Simulation summary

compound, symmetry, theory, "electrons per atom (filled shells, B 2p)", "band centre from the valence band top (filled shells, B 2p) [eV]", "electrons per atom (filled shells, O 2p)", "band centre from the valence band top (filled shells, O 2p) [eV]", "electrons per atom (filled shells, F 2p)", "band centre from the valence band top (filled shells, F 2p) [eV]"
CaB5O7F3, Cmc21, r2SCAN, 1.0, -5.15, 4.9, -2.96, 5.6, -3.56